{"formula": "AlB3Sb3As", "sg": "R3m", "xc": "PBEsol+D3", "remark": "doubtful: it includes the strain energy of another functional's geometry", "mixing energy relative to AlB3Sb4 and AlB3As4 in the P-43m structure [meV atom⁻¹]": 30.14}